Simulation summary

compound; method; remark; penetration barrier through the sheet from the landing site [eV]
Hf single atom on free-standing 1L h-BN with a four-atom vacancy cluster (one N plus three neighbours) terminated by 6 H, one per rim atom; rev-vdW-DF2 on r2SCAN+rVV10 geometries; "not checked against measurements; a trap on the path costs more to leave"; 1.11